Calculated properties

Ge2 Ni1 Pt1 in Pmn21, #31, under uniaxial strain of +3% in the [001] direction by PBE → longest distance from Ge to its first shell of neighbours 2.704 Å, mean transverse strain -0.914 %
GeSi2N4 in Cc, +0.5% biaxial strain in the (010) plane by PBE → longest distance from Ge to its first shell of neighbours 1.874 Å, strain normal to the (010) plane -0.305 %